Calculated properties

Crystal; Functional; Work of separation [J/m²]; Shortest distance across [Å]; Contact potential [eV]
Nb3Au(100)/MoP2(010) interface; r2SCAN+rVV10; 3.46; 2.36; -1.10